First-principles data

compound  case  theory  remark  result
reaction AlH2(N(CH3)3)* → AlH(N(CH3)3)* + H* on Al-terminated γ-TiAl(110)  -  harmonic transition-state theory on RPBE//rev-vdW-DF2  -  log10 of the forward rate constant in s⁻¹ (200 °C) 10.3; log10 of the forward rate constant in s⁻¹ (300 °C) 10.8; log10 of the forward rate constant in s⁻¹ (400 °C) 11.1; log10 of the backward rate constant in s⁻¹ (300 °C, per site at unit coverages) 9.1
bare TiSi<sub>2</sub> (001) substrate (C54 phase)  surface Ti atom (bonded to H and 8 Si, and to Si of the adsorbate; 0.1 Å below the adsorbate-free surface's top heavy atom; one of 2 alike) beside reacted Si2H6 (split into 2 × SiH3 (on Si and Ti)), coverage 0.64 per nm²  r²SCAN+rVV10  the thin slab distorts; the surface is metastable, as it has a lower form; other products may be lower  bond length Ti-H 1.98 Å; shortest bond length Ti-Si 2.52 Å; longest bond length Ti-Si 2.85 Å; bond length Ti-Si (to the adsorbate) 2.59 Å